Computed values

formula  symmetry  system  theory  remark  result
TiAsS4  No. 10  -  TASK  -  calculated band gap 0.00 eV
InGaPSb  No. 24  -  r²SCAN  -  a 5.993 Å; lattice parameter b 6.015 Å; c 11.99 Å
ScBiSe3  No. 11  -  r²SCAN  -  average volume per atom 28.3 Å^3/atom
Ni4Al  -  (001) film, about 7 Å thick, with In for the outermost Al  HSE  doubtful: the cells may be in different spin or electronic states, so their differences needn't come from the stated change  E_vac − EF 4.47 eV